Simulation summary

We ran a mean-field microkinetic model on r2SCAN+rVV10//rev-vdW-DF2 (worse than guessing on published processes) on ABC-type thermal Ir ALD on Ir(111) (A = Ir(hfac)(CO)2, B = HI, C = H2) (doses: 10 Pa for 2 s then 100 Pa for 10 s then 100 Pa for 10 s, with 5 s purges, hfac: hexafluoroacetylacetonate) (remark: this model missed its lab check; the model has no sink for the precursor's carbon, so any that stays limits growth) and found that its lowest temperature of the ALD window (scanned from 50 to 400 °C) is 175 °C.
We ran a mean-field microkinetic model on rev-vdW-DF2 (worse than guessing on published processes) on a thermal ALD recipe for Rh on Rh(211) that doses dicarbonyl(cyclopentadienyl)rhodium(I), O2 and H2 in that order (doses: 10 Pa for 2 s then 100 Pa for 10 s then 100 Pa for 10 s, with 5 s purges) (remark: this model missed its lab check; every site acts as a step edge in the model; the precursor already loosens a ligand as it lands; the model has no sink for the precursor's carbon, so any that stays limits growth; saturation is unsure, as dense layers rebuild the surface; the precursor may go on decomposing, so the real window may end far lower; the film may be impure) and found that its lowest temperature of the ALD window (scanned from 50 to 400 °C) is 150 °C.